First-principles data

Zn4SSe2Te (space group P3m1) by PET-OMat-S (machine-learned potential) → atomic volume 24.2 Å³/atom
monoclinic tantalum diarsenide (TaAs2) (space group C2/m) by PET-OMat-S (machine-learned potential) → atomic volume 18.4 Å³/atom
trigonal SnPtS4 (space group P-3m1), +1.5% (0001) biaxial strain by PET-OMAD-S+D3(BJ) (machine-learned potential) (remark: doubtful: it relaxed to a cell whose proportions differ from the given one's by over 8%) → atomic volume 18.4 Å³/atom
Mg3Zn5O8 (space group Pm), Pm order with 42% unlike pairs by rigid-ion Morse (force field) → atomic volume 11.8 Å³/atom
KLaNbTiO6 (space group F-43m) by LAK → atomic volume 12.8 Å³/atom
tetragonal WCrO6 (space group P4/mmm) by GGA-PBE → atomic volume 13.1 Å³/atom
tetragonal CaYPS (space group P4/mmm) by GGA-PBEsol → atomic volume 22.1 Å³/atom
trigonal germanium carbide (GeC) (space group P3m1) by PET-MAD-S 1.6+D3(BJ) (machine-learned potential) → atomic volume 11.8 Å³/atom